Calculated properties

- Hg2AsF (P-6m2): PET-OMat-S (machine-learned potential) volume 24.7 Å³ per atom
- Ca3 Mn1 O7 Re1 (I4mm): PBEsol density of states within about 0.4 eV of the Fermi level 0.245 states/eV per atom, spin polarisation near the Fermi level 18.80 %, largest spin moment on one atom 2.782 μB
- Co1 La1 O4 Sr1 (Cmcm): PBEsol (remark: doubtful: it includes the strain energy of another functional's geometry) formation energy -2.50 eV per atom
- Ge2 Nb1 O8 Zr1 (P4̄m2): LAK (remark: doubtful) density of states within about 0.4 eV of the Fermi level 0.182 states/eV per atom